DFT results

formula & case & theory & remark & energy of the reaction-path starting point relative to the neutral site and H2O at infinite separation [eV] & apparent reaction barrier measured from the isolated neutral site and gaseous H2O [eV] \\
\hline
O vacancy near the Ge(001)/GeO2 boundary (model no. 2) & 1.5 Å into the Ge from interface 1, total charge 0, reaction: Ge-Ge + H2O → Ge-OH + H-Ge & r2SCAN & one path at one site in one model; not checked against measurements & -0.48 & 1.64 \\